crystal & space group & functional & calculated widest gap near the Fermi level [eV] & calculated gap between filled and empty levels [eV] \\
\hline
TiAg₄Se₄ & No. 82 & M08-SO & 3.847 & 3.847 \\